Simulation summary

| formula | space group | theory | density of states within about 0.2 eV of the Fermi energy [states/eV per atom] |
|---|---|---|---|
| InGaAl2N3Sb | Pm | HSE06 hybrid DFT | 0.129 |